Calculated properties

DFT-LDA gives MgS [F-43m] an energy relative to the P42/mnm structure of -30.56 meV/atom.
SevenNet-0 (machine-learned potential) predicts that Zr2N [I41/amd, #141] has an energy relative to the P42/mnm structure of 4.68 meV/atom.
Tersoff (force field) gives BeO [P63/m, #176] an energy relative to the P42/mnm structure of 243.6 meV/atom.